DFT results

DFT-r2SCAN gives a (0001)-oriented surface of Cu2IrMg4 (R-3m, no. 166) (21.1 Å thin film) a workfunction of 3.3 eV.